Calculated properties

Crystal	Symmetry	Method	Density ρ [g/cm^3]	⟨d$_{NN}$⟩ [angstrom]	Cell length a [angstrom]	Length of lattice vector c [angstrom]	Smallest separation between any cobalt atom and another atom [angstrom]	lab value
cobalt monosilicide	P6$_3$/mmc	DFT-r2SCAN	5.961	2.301	3.351	4.986	2.301	CoSi (P213): density = 6.58 g/cm³